According to DFT (r2SCAN), Mo2CrGe (P42/mmc, no. 131) has an absorption cross section per particle volume (C_abs/V) for a small sphere immersed in water, 400 to 700 nm of 10 μm²/μm³ and an absorption cross section per particle volume (C_abs/V) for a small sphere immersed in water, 700 to 1350 nm of 3.9 μm²/μm³.